Simulation summary

Task: estimate the TASK result for an O vacancy near the interface of amorphous HfO2 on monolayer WS2 (2.2 Å into the amorphous HfO2 from interface 2, at a site bonded to 3 Hf) (remark: one site in one model; shallow levels aren't counted; a lower structure may be missing).
Answer: charge state stable throughout the bandgap of single-layer WS2 2 e

Q: What does DFT-r2SCAN give for the nitrogen-silicon pair (N_i–Si_Ga) in hexagonal GaN (charge-state-specific ground-state geometry) (remark: the pair may not be bound; not checked against measurements)?
A: The (1+/2+) thermodynamic transition level above the valence band edge is 0.53 eV, the linear pressure coefficient of ε(+2/+1) − E_VBM is -12 meV/GPa and the pressure coefficient of EC − ε(+2/+1) is 47 meV/GPa.

Task: estimate the LC-ωPBE-D3(BJ)/SMD//B3LYP-D4 result for the wet-etch step in which the Ge-O bond of the SiGe oxide model GeF3-OSiH3 is acid-hydrolyzed with aqueous H3O⁺ (microsolvated by 3 extra waters, 1 mol/L etchant, associative route, not the most favorable path found) (remark: this method missed its lab check; rough, as a constrained structure stands in for a saddle; the vibrations don't confirm a saddle).
Answer: ΔG‡ at 25 °C (maximum rise in G from the reactants or any prior minimum) 52.9 kJ/mol

Q: What does LAK on r2SCAN geometries give for an In atom (bonded to 5 O; 3.64 Å from the defect) at interstitial H (charge -1; as H on metal; nearest metals In at 1.8 Å, Ga at 2.5 Å, Zn at 2.7 Å, In at 3.0 Å and Ga at 3.1 Å) in amorphous oxide with a metal composition of In:Ga:Zn = 3:2:1 (remark: such values missed their lab check, which had only other elements; a learned potential made the glass; usually not the lowest form at this charge)?
A: The QCC C_Q for In-115 is 193 MHz.

Task: estimate the optB86b-vdW result for a bilayer of H-MoSTe (Te-Mo-S from the bottom) on MoSe2 sliding from AbA BcB to AbA CaC stacking (site order bottom to top, uppercase = anion, coherently strained layers) (remark: not checked against measurements).
Answer: unit-cell parameter 3.314 Å, change in the electrostatic potential offset (upper vacuum plateau minus lower) 77.1 mV and switchable out-of-plane polarization P_2D (half the absolute change in dipole per area) 0.341 pC/m

Q: What does r2SCAN+rVV10 give for zinc blende AlN co-doped with 16.7% Ga and 16.7% Y on the cation sites (fully relaxed Al32Ga8Y8N48 supercell, one special quasi-random structure) (remark: not checked against measurements)?
A: The energy difference from the wurtzite phase, E − E_wurtzite is 52.0 meV per formula unit.

Q: What does ωB97X-D3(BJ) give for the gas-phase proton-transfer reaction Ta(OH)2Cl3 + H2O → Ta(OH)3Cl2 + HCl?
A: The molar activation entropy from infinitely separated reactants along the singlet reaction path at 1 bar and 298 K is -155.3 J/(mol K) and the ΔE_ZPE (singlet TS minus separated reactants) is -2.8 kJ/mol.

Q: What does optB88-vdW on rev-vdW-DF2 geometries give for an ordered monolayer of the thiol C8H18S (R-SH → RS* + H*, R = octyl, H* on a surface anion) on clean hexagonal La2O3(0001) (remark: this kind of calculation missed its lab check; at one density or more, includes a rearrangement of the surface)?
A: The packing density with the lowest energy per molecule among 2.99, 3.74 and 4.99 is 3.74 molecules/nm².